Formula; Symmetry; Case; Method; Remark; Result
tetragonal PbSi₃; #115; -; DFT (r2SCAN); -; mean atomic volume 24.4 Å³/atom
monoclinic NaLiZn₃O₄; #8; (201̄) slab; DFT (r2SCAN); may be polar; surface energy 0.78 J m-2
cubic La₃SCl₃; #221; -; DFT (r2SCAN); -; "spectral width of the transparent region above the lowest plasmon frequency 1.71 eV; width of the energy window where the principal components of Re ε differ in sign 0.00 eV; C*ab 11; CIELAB L* 68; redness (a*) 7; colour coordinate b* -8.5"
rhombohedral Sr₃Sc₄O₉; #146; -; G0W0 with spin-orbit coupling; -; computed bandgap energy 5.62 eV
Co5Ga6; Immm; -; DFT (r2SCAN); -; "Fermi velocity (RMS average) 3.16 10⁵ m/s; a-axis plasma energy ħω_p 2.87 eV; b-axis plasma frequency 2.82 eV; plasma frequency along the c axis 3.00 eV"
monoclinic BaCuInF₇; #14; temperature: 300; Boltzmann equation in the hybrid HSE06; -; mode-averaged phonon linewidth normalized by frequency at 300 K with the HSE06 hybrid functional 13.0 %
orthorhombic Zn₃TeS₂; #43; -; r2SCAN+rVV10; -; net spin moment 0.00 Bohr magnetons per atom
monoclinic Pb₆Se₅; #12; (021) slab; r2SCAN+rVV10; -; surface energy 0.40 J m-2